Simulation summary

Ba2La4Sb3O2 (space group I4/mmm), (101) facet, t_film = 4.8 Å | HSE06 | workfunction 2.6 eV
Rh2ZnGe (space group P4/mmm), (110) surface, 6.4 Å film | HSEsol | workfunction 4.7 eV
PbSnSe2 (space group Cmmm), (100) facet, t_film = 10.6 Å | LDA (remark: doubtful) | workfunction 4.6 eV
ZrNbGa (space group P4/nmm), (100) surface, 7.6 Å film | PBEsol | workfunction 3.8 eV